DFT results

Formula & Symmetry & Method & Remark & Result \\
\hline
ordered Cd0.4Hg0.2Zn0.4Te & No. 160 & PBEsol & - & theoretical E_gap 0.26 eV \\
HfSn2Te6 & P-3m1 & optB88-vdW & without LO-TO splitting & top zone-centre optical mode 161 cm⁻¹ \\
Rb2SrSnPbSe4 & No. 8 & vdW-DF3-opt1 & - & volume 32.4 A^3/atom \\
ordered In0.25Ga0.75Se0.875S0.125 & No. 156 & rVV10 & - & G_VRH 15.87 GPa; E_VRH 40.52 GPa; elastic tensor component C11 77.71 GPa; elastic tensor component C12 22.81 GPa; elastic tensor component C13 12.79 GPa \\